[optB86b-vdW] rhombohedral YOCl: calculated bandgap = 4.26 eV
[r2SCAN+U] Cd₂CoFeO₆ (P2₁/c): maximum on-site magnetic moment = 3.11 Bohr magnetons, spontaneous magnetization = 0.78 T
[PBE with spin-orbit coupling, self-consistent] LuCo₂ (I4₁/amd): self-consistent PBE magnetocrystalline anisotropy constant K = 0.69 MJ/m³, MCA energy per magnetic site (SCF, PBE) = 0.095 meV
[r2SCANh] NaLi₂BeAlS₄ (Cc): mean atomic volume = 17.5 Å³ per atom
[r2SCAN+U] Li₃Ni₂AlO₆ (C2/m): net magnetization = 0.00 μB per atom
[time-dependent LDA] CoV2O4 (I41/amd): TDDFT principal electron energy-loss peak position = 25.0 eV
[PBE] BaRu₅P₃ (Cmcm): shear modulus of elasticity = 65 GPa, modulus of elasticity = 173 GPa
[r2SCAN+rVV10] Gd₂NBr₂ (R-3m): density = 7.05 g/cm3, energy above the convex hull of competing phases = -12 meV atom⁻¹, atomisation energy per atom = 5.21 eV/atom, DOS at the Fermi level = 0.23 per eV per atom
[PBE force theorem] MnCo2Zn2 (P41212), transition: Curie: force-theorem Weiss temperature = 597 K, magnon bandwidth W (force theorem) = 707 meV, spin-wave stiffness D from the magnetic force theorem = 165 meV Å²
[rev-vdW-DF2] AsH₃ (R3): calculated bandgap = 3.93 eV
[vdW-DF-cx] PbF₂ (P4/nmm): density = 8.72 g/cm3, energy above the convex hull of competing phases = 28 meV atom⁻¹; vs measured: PbF2 (phase not stated): density 8.24 g/cm³ (298 K)
[r2SCAN+U] Na₄Mn₂(P₂O₇)F₆ (P2/c): E_f = -2.69 eV/atom
[r2SCAN+U with independent particles and HSE06's gap, where absorption reaches 1 per μm] K₂FeAuF₆ (Fm-3m), gap: HSE06, wavelength: 589, thickness: 500 (remark: by direct transitions alone, 0.48 eV above the indirect gap): E(α = 1 μm⁻¹) = 3.26 eV
[r2SCAN] EuOs₂ (Fd-3m): mean atomic volume = 18.4 Å³ per atom
[HSE06] NiPd₂S₆ (P2₁/c): calculated E_g (direct) = 1.84 eV
[r2SCAN] Zr2CP (P63/mmc): mean atomic volume = 15.8 Å³ per atom